{"formula": "Al3O3N (amorphous)", "case": "one H2 molecule, energetically preferred site in one glass model, centered 2.21 Å from the nearest atom of the unperturbed network, closest approach H–Al at 2.21 Å", "xc": "rev-vdW-DF2 on r2SCAN+rVV10 geometries", "remark": "not checked against measurements; a learned potential made the glass; for the intact gas, which may also react with the glass", "solution energy (relative to the free gas, negative if bound) [eV]": 0.45}
{"formula": "aqueous cleavage of the Si-O bond of Si(OH)-O at a corner of the prism Si6O9, on the edge between its two triangles, whose other corners bear H (a cluster model of SiO2) by HF2⁻", "case": "extra explicit waters: 3, etchant: 1 M, mechanism: associative", "xc": "ωB97M-V/SMD//B3LYP-D4", "remark": "this method missed its lab check", "G_rel of the reactant complex (RC) at 25 °C, with the infinitely separated reactants set to zero [kJ/mol]": 14.9, "ΔG‡(TS1) vs. separated reactants (Si–F formation, 25 °C) [kJ/mol]": 37.5, "relative free energy ΔG of the adduct IM1 at 25 °C (separated reactants taken as zero) [kJ/mol]": 19.0, "free energy of the second transition state (Si–F bond formation and hydrogen transfer) with respect to the isolated reactants at 25 °C [kJ/mol]": 52.6, "Gibbs free energy of the second intermediate (adduct) relative to the separated reactants at 25 °C [kJ/mol]": 46.5, "ΔGPC relative to isolated reactants (T = 25 °C) [kJ/mol]": 7.7}
{"formula": "the reaction Mo(NH3)F6* → Mo(NH2)(HF)F5* on Mo/N-terminated β-Mo2N(001)", "xc": "r2SCAN+rVV10//rev-vdW-DF2", "remark": "the same calculation in rev-vdW-DF2 missed its lab check; may include the slab's own magnetism; the program warned about an electronic state; only an estimate, as no saddle converged", "barrier height from the adsorbed reactant to the transition state [eV]": 1.74}
{"formula": "Ge adatom on free-standing monolayer 2H-WS2", "xc": "rev-vdW-DF2", "remark": "not checked against measurements", "binding energy of the free neutral atom to the sheet (positive if bound) [eV]": 1.17}
{"formula": "amorphous Ga-Zn oxide (Ga:Zn = 5:1)", "case": "O atom (neighbours Ga at 1.86 Å (which has 4 O), Ga at 1.88 Å (4 O), Zn at 1.97 Å (4 O); H at 2.27 Å; 2.27 Å from the defect) at interstitial H (charge 0; as H on metal; nearest metals Zn at 1.8 Å, Zn at 2.3 Å, Ga at 2.5 Å, Ga at 2.9 Å and Ga at 3.1 Å)", "xc": "DFT (r2SCAN)", "remark": "a learned potential made the glass; this form is never the stable one in HSE06", "s-orbital spin population in the atom's PAW sphere [electrons]": 0.006, "l = 1 projected spin population in the atom's PAW augmentation sphere [electrons]": 0.097}
{"formula": "WF6 on the (101) face of low-cristobalite SiO2 bearing 4.9 single silanol groups per nm²", "case": "not dissociated, surface concentration 0.61E14 cm-2", "xc": "r2SCAN+rVV10", "remark": "this method missed its lab check", "adsorption energy, negative when adsorption is favourable [eV]": -0.38}
{"formula": "a-InGaZnO4 (cooling rate 270 K/ps)", "case": "O atom (bonded to 1 In, 1 Ga and 1 Zn; 2.57 Å from the defect) at an O vacancy holding one H (charge -1; as H on metal; the missing O was bonded to 2 In and 2 Zn; nearest metals Zn at 1.7 Å, Zn at 1.9 Å, In at 2.7 Å, In at 2.7 Å and Ga at 3.2 Å)", "xc": "HSE06 on r2SCAN geometries", "remark": "such values missed their lab check; a learned potential made the glass; metals trap two of the electrons, and in HSE06 such forms are almost never as stable as charge +1; includes a lasting rearrangement of the glass", "C_Q(¹⁷O) [MHz]": -3.42}
{"formula": "hydroxyl-covered (0001) face of alpha-Al2O3 with 15.3 bridged OH groups/nm²", "case": "band of the antisymmetric Al-O stretch of OH bonded to two Al (mixed with the skeletal bend at Al bonded to six O; bend of OH bonded to two Al; one mode per cell) at the reacting site after the step O-H* + O-HfCl3* → (O)2HfCl2* + HCl (earlier: HfCl4 binds at O-H and loses Cl as HCl), cell area 1.4 nm²", "xc": "r2SCAN+rVV10", "remark": "not checked against measurements; the product may have lower forms; less sure, as it couples to atoms that were held", "IR intensity per cell from the dynamic dipole normal to the surface [km/mol]": 4.5}
{"formula": "subsurface interstitial O under the Si-terminated NbSi2(10-12) surface", "case": "the most weakly bound atom of an adsorbed layer of 4.9 O atoms/nm² (5 per cell), with the others left on the surface, most stable site 2.15 to 4.3 Å deep", "xc": "BEEF-vdW on rescaled rev-vdW-DF2 geometries", "remark": "the same calculation in rev-vdW-DF2 missed its lab check on pure metals", "ΔE relative to on-surface O [eV]": 3.25}
{"formula": "surface-bound SiBrCl3 on silicon-terminated C54-TiSi2(111)", "xc": "r2SCAN+rVV10//rev-vdW-DF2", "remark": "the same calculation in rev-vdW-DF2 missed its lab check on binding energies", "G_ads (harmonic), 10 Pa, 200 °C [eV]": 0.84, "G_ads (harmonic), 10 Pa, 300 °C [eV]": 1.09, "G_ads (harmonic), 10 Pa, 400 °C [eV]": 1.33}
{"formula": "substitutional defect (N2)_Te in an unsupported 2H-MoTe2 monolayer", "xc": "r2SCAN+rVV10+SOC", "remark": "such values missed their lab check", "(2+/+) thermodynamic transition level above the valence band edge [eV]": -0.41, "(2+/+) thermodynamic transition level below the conduction band edge [eV]": 1.45, "position of the +2/+1 defect transition level relative to E_vac [eV]": -5.36, "(+/0) thermodynamic transition level above the valence band edge [eV]": 0.17, "(+/0) thermodynamic transition level below the conduction band edge [eV]": 0.87, "position of the +1/0 defect transition level relative to E_vac [eV]": -4.78}
{"formula": "anatase TiO2 supercell of 8 formula units with 1 Zn and 2 Sb substituting for Ti", "case": "lowest-energy config. found, stress = 0, SG P2, ideal anatase axes, a ≤ b, single domain, const. strain, T = 0 K", "xc": "DFT (PBEsol)", "remark": "the same calculation in r2SCAN+rVV10 missed its lab check", "b-axis relative permittivity between −1 and +1 MV/cm": 32.5, "polarization change ΔP along b under a field of 1 MV/cm applied in the stiffer sense [μC/cm2]": 2.78, "charged energy density for a b-axis field of 1 MV/cm with the dielectrically stiffer polarity [J/cm³]": 1.38, "P_ind along b at 1 MV/cm (softer field polarity) [μC/cm2]": 2.80, "stored energy density at 1 MV/cm along the b axis for the softer field polarity [J/cm³]": 1.39}
{"formula": "reaction CrO2Cl(NH2)(g) → CrO2Cl(g) + NH2(g)", "xc": "CCSD(T)//ωB97X-D3(BJ)", "remark": "not checked against measurements; some of this molecule's thresholds have a large triples correction; spin-contaminated", "bond dissociation energy at 0 K [eV]": 3.44}
{"formula": "a single Cu adatom at an A step (with a square microfacet), with Ag in every second site of its edge, of Cu(111)", "xc": "transition-state theory on r2SCAN+rVV10", "remark": "this method missed its lab check on barriers; the added element's arrangement is assumed; the prefactor is assumed, and may be tenfold off", "exchange-mediated step-descent rate per path, 25 °C [s⁻¹]": 1.2e+07, "exchange-mediated step-descent rate per path, 100 °C [s⁻¹]": 1.3e+08, "exchange-mediated step-descent rate per path, 250 °C [s⁻¹]": 2.1e+09, "exchange-mediated step-descent rate per path, 400 °C [s⁻¹]": 9.5e+09}
{"formula": "orthorhombic Y2AlGe3", "sg": "#62", "case": "after r2SCAN structural relaxation, unit cell with b < a < c", "xc": "DFT (r2SCAN)", "mean Fermi velocity vF [×10⁵ m/s]": 4.77}
{"formula": "Co on graphene (one adsorbed atom)", "xc": "r2SCAN+rVV10", "remark": "this method missed its lab check on barriers; functionals disagree on its spin", "adatom migration barrier for hopping in the most favorable direction [eV]": 0.071}